Computed values

According to DFT (r2SCAN), a Niᵢ center in zinc-blende GeSi in F-43m, no. 216 has a distance from the Ni atom to its nearest neighbour, Si (charge 0) of 2.29 Å. At the hybrid DFT (HSE06) level, a Ni_Si center in tetragonal GeSi₃ in P-4m2, no. 115 (chemically ordered alloy, 1c position with a first shell of 4 Si at a mean radius of 2.36 Å) shows a distance from the Ni atom to its nearest neighbour, Si (charge 0) of 2.21 Å, a displacement of the Ni atom from the lattice site (charge 0) of 0.23 Å, a distance from the Ni atom to its nearest neighbour, Si (charge -1) of 2.21 Å and a displacement of the Ni atom from the lattice site (charge -1) of 0.19 Å.